Compound & Space group & Case & Method & Remark & Result \\
\hline
2H-WSe2 & - & interstitial Ta atom (Ta_i) & HSE06 hybrid DFT & a lower state may be missing; a charge may not be stable; a further charge may be stable; this method missed its lab check & lower limit of the stable charge states -2 e \\
pristine RuAl(110) & - & surface Ru atom (bonded to 6 Al and 4 Ru, and to Cl of the adsorbate; level with the adsorbate-free surface's top heavy atom; one of 3 alike) beside reacted SiCl4 (split into Cl2Si (on Ru) and 2 × Cl (on Al and Ru)), coverage 1.00 per nm² & RPBE ΔSCF on r2SCAN+rVV10 geometries & its lab check passed, but had no case like this; other products may be lower & ΔBE(Ru 3d5/2) vs. the substrate peak -0.03 eV \\
polar orthorhombic (Pca2_1) Hf0.5Zr0.5O2, Mo on 12.5% of cation sites, compensating cation vacancies on 6.25% of cation sites & - & stress-free, one quasi-random Zr14Hf12Mo4O64 cell, lowest unconstrained path found for polarization reversal in 32 formula units & r2SCAN+rVV10 & not checked against measurements & energy barrier to polarisation reversal, ΔE_b 27.5 meV per formula unit \\
hexagonal La2O3 & P-3m1 & interstitial H next to interstitial O, charge 0, spin 1/2, about Cs symmetry, nucleus: La with 7 O at 2.29 to 2.96 Å and 1 H at 2.81 Å, 4.1 Å from the atom with the most spin & r2SCAN on HSE06 geometries & this charge is never the stable one; the isotropic part lacks core polarization & ¹³⁹La Fermi contact hyperfine coupling 78.8 MHz; b(¹³⁹La) (A∥ = a_iso + 2b) 26.0 MHz \\
As on Ga's site near the interface of Al2O3 on As-terminated In0.5Ga0.5As(001) & - & 2.2 Å into the In0.5Ga0.5As from interface 2, the lower As-terminated (001) face of In0.5Ga0.5As against Al2O3, at a site bonded to 4 As & HSE06 hybrid DFT & one site in one model & net spin moment of the cell at charge +1 1 μB; shortest bond distance from the As atom, to a neighboring As, charge state +1 2.45 angstrom; IAO charge on the arsenic atom (q = +1) 0.25 e; highest Hirshfeld atomic spin density, on As, q = +1 0.24 μB \\
electron-attachment-induced cleavage of vapor-phase AlFI2 into neutral AlI2 and the atomic fluorine anion & - & - & r2SCAN-D4//ωB97X-D3(BJ) & not checked against measurements & E_th (thermochemical, 0 K) 3.02 eV \\
monoclinic HfO2 & - & La substituting for Hf (La_Hf), in its lowest form at each charge & DD-r2SCAN & not checked against measurements & relaxation volume of the defect with charge -1, electron chemical potential at the VBM 14.5 Å³; V_rel (q = -1, E_F = CBM) 13.3 Å³; slope of defect formation energy vs. (001) biaxial tensile strain, charge state -1, Fermi level at VBM -300 meV/%; dE_f/dε (uniaxial stress ∥ [100], tensile ε > 0, q = -1, E_F = E_VBM) -123 meV/% \\
one Sn atom on a free-standing 1H-NbS2 monolayer with a top-bottom S vacancy pair at the closest possible separation & - & - & RPBE on rev-vdW-DF2 geometries & the same calculation in r2SCAN+rVV10 missed its lab check & penetration transition-state energy vs. free atom -1.15 eV; saddle-point energy for permeation through the sheet, relative to an adatom on the pristine sheet 2.32 eV \\
near-interfacial silicon vacancy in a SiO2/Si0.75Ge0.25 heterostructure ((001) orientation, Si0.75Ge0.25 strained in plane to match silicon) & - & 4.8 Å into the Si0.75Ge0.25 from interface 2, at a site bonded to 1 Ge + 3 Si & r2SCAN meta-GGA & one site in one model; a nearby site is lower; a lower state of another sort isn't counted; includes a wider rearrangement of the stack; the same calculation in HSE06 missed its lab check & Hubbard U of the defect level, U_eff, with q = -1 as the middle charge state 0.39 eV; Hubbard U of the defect level, U_eff, with q = -2 as the middle charge state 0.43 eV \\
Cl interstitial in an amorphous Ga-Zn mixed oxide (Ga:Zn = 5:1 by moles of metal) & - & at a site where it rests at charge -1 as a chloride ion, with Cl bonded to Ga at 2.30 Å, Zn at 2.33 Å, Zn at 2.81 Å, Fermi level at the conduction band minimum, against ½Cl2 & HSE06 hybrid DFT & a learned potential made the glass; not checked against measurements; one site in one model; includes a lasting rearrangement of the glass & E^f (q = -1) -0.84 eV \\
aqueous half-reaction [Fe(NO3)(H2O)5]²⁺ + e⁻ ⇌ [Fe(NO3)(H2O)5]⁺ & - & ligand, in any protonation state: nitrate & PBE0-D3(BJ)/SMD//B3LYP-D4 with 12 explicit outer waters & the method's mean absolute error on like measurements is 0.19 V & E° vs SHE 0.90 V \\
wurtzite-structure AlN containing 25 at.% beryllium and 25 at.% silicon relative to total cations & - & stress-free, one quasi-random Al24Be12Si12N48 cell & r2SCAN+rVV10 & - & √(C_33^D/ρ) 11.48 km s⁻¹ \\
aqueous cleavage of the Si-H bond of Si(OSiH3)3-H (a cluster model of silicon's native oxide) by water (helped by F⁻) & - & 3 further explicit waters, etchant at 1 mol/L, associative path & LC-ωPBE-D3(BJ)/SMD//B3LYP-D4 & this method missed its lab check; the change with temperature is unreliable & base-10 logarithm of the per-bond Eyring rate in s⁻¹ at 80 °C and an etchant concentration of 1 mol L⁻¹ -3.6 \\
short-circuited Mo(110)/Hf0.5Zr0.5O2(001)/Mo(110) capacitor with a polar Pca2_1 film & - & 8 cation planes thick, ordered alloy, bcc Mo strained to fit the film, abrupt single-domain model, polarization counted from cubic fluorite, with 1/2 O removed for each outermost cation at its top interface, at the bottom electrode & LDA on r2SCAN+rVV10 geometries & the same calculation in r2SCAN+rVV10 missed its lab check; includes any change in the interface's bonding & n-type SBH difference between polarization states (away from minus toward the electrode) 0.14 eV \\
Al3Sc & Pm-3m, cubic & unsupported (111) film with a thickness of 1.89 nm, made, 8 atomic layers, with 3.5 O atoms/nm² adsorbed in an ordered layer on the top face, 300 K, current along [1-21] & RPBE on rescaled r2SCAN geometries & not checked against measurements & width-normalised ballistic conductance for a chemical potential shift of -0.2 eV 9.57 G₀/nm; width-normalised ballistic conductance for a chemical potential shift of -0.1 eV 8.85 G₀/nm; width-normalised ballistic conductance for a chemical potential shift of +0.1 eV 8.01 G₀/nm; width-normalised ballistic conductance for a chemical potential shift of +0.2 eV 8.73 G₀/nm \\
amorphous SiO2 after drying, with 1.4 free OH/nm² and exposed, strained Si centers & - & Cl atom (in AlCl2; bonded to Al) of reacted AlCl3 (split into AlCl2 (on O) and Cl (on Si)), coverage 0.69 per nm² & HSE06 ΔSCF on r2SCAN+rVV10 geometries & its lab check passed, but had no case like this; one small patch, and a learned potential made the glass; the surface is metastable, as it has a lower form; other products may be lower & Cl 2p3/2 XPS peak position on a binding-energy scale zeroed at the adsorbate-free surface's vacuum level and calibrated with one measured line 204.62 eV \\
dissociative ionization of gaseous TaF2Cl3 into TaF2Cl2 + Cl⁺ + 2 e⁻ by electron impact & - & - & B2GP-PLYP-D3(BJ)//ωB97X-D3(BJ) & not checked against measurements & E_th (thermochemical, 0 K) 16.97 eV \\
amorphous MoO3 slab with a surface OH density of 4.1 per nm², modeling the native oxide on molybdenum & - & reaction SiMe2(NMe2)2 → SiMe2(NMe2)* + NMe2* (SiMe2(NMe2)2 = bis(dimethylamino)dimethylsilane), 1.46 nm² cell, gas at 10 Pa & transition-state theory on HSE06-D3(BJ)//r2SCAN+rVV10 & r2SCAN+rVV10 missed its lab check on sticking probabilities; a structure isn't fully relaxed; an electron probably moves on adsorption; one patch of a glass that a learned potential made; the adsorbed molecule is an ion; with estimated vibrations & decadic logarithm of the rate coefficient in s⁻¹ for reaction out of the adsorbed state at 250 °C -0.5 \\
Si(001)/nitrided SiO2/HfO2 stack & - & O atom (bonded to 4 Hf at 2.06 to 2.47 Å; 3.6 Å into the amorphous HfO2 from the SiO2/HfO2 interface nearest the channel's upper face) in a stack & r2SCAN ΔSCF on HSE06 geometries & atoms' shifts narrowly missed their lab check; one small model of the interface; includes this model's interface dipole & O 1s core-level shift relative to the mean binding energy inside the amorphous SiO2 on the channel's top face -1.22 eV \\
Li2AuSn & F-43m, cubic & r2SCAN structure & HSE06 hybrid DFT & - & mean Fermi velocity v_F 12.5 ×10⁵ m/s \\
thermal ALD of Rh on Rh(211) from Rh(CH2CHCH2)(CO)2, then O2 & - & doses: 10 Pa for 2 s then 100 Pa for 10 s, with 5 s purges & a mean-field microkinetic model on r2SCAN+rVV10//rev-vdW-DF2 (worse than guessing on published processes) & this model missed its lab check; every site acts as a step edge in the model; the precursor already loosens a ligand as it lands; the model has no sink for the precursor's carbon, so any that stays limits growth; saturation is unsure, as dense layers rebuild the surface; the slab's lower magnetic state isn't used; no growth of Rh, with solid Rh2O3 favoured; that may be false, as this functional puts deposition too far uphill; not yet steady & net growth per cycle of rhodium at a deposition temperature of 100 °C 0.00 atoms/nm² \\
neon–platinum neutral-atom pair in isolation & - & lowest electronic state found, relative to the separate atoms & scalar-relativistic CCSD(T) & not checked against measurements; lacks spin-orbit coupling, which matters here & interatomic potential at 1.5 Å 7.337 eV; interatomic potential at 1.6 Å 4.520 eV; interatomic potential at 1.8 Å 1.855 eV; interatomic potential at 2 Å 0.920 eV; interatomic potential at 2.2 Å 0.518 eV; interatomic potential at 2.4 Å 0.243 eV \\
interstitial Cl in amorphous In-Ga-Zn oxide (In:Ga:Zn = 1:1:2) & - & charge -1, as a chloride ion, with Cl bonded to Ga at 2.61 Å, In at 2.62 Å, In at 2.70 Å & r2SCAN meta-GGA & a learned potential made the glass & harmonic wavenumber of the highest localised defect vibration (host immobilised) 220 cm-1; q_Bader of that Cl -0.67 e \\
amorphous InGaZnO4 with 6.9 OH per nm² & - & reaction O-H* + Ti(NMe2)4 → O-Ti(NMe2)3* + HNMe2 (first ligand exchange), 1.16 nm² cell & r2SCAN+rVV10 & one patch of a glass that a learned potential made; other bonds change too & Bader net atomic charge on the reacting H atom, transition state 0.58 e; Bader net atomic charge on the reacting Ti atom, transition state 2.16 e; Bader net atomic charge on the reacting N atom, transition state -1.19 e \\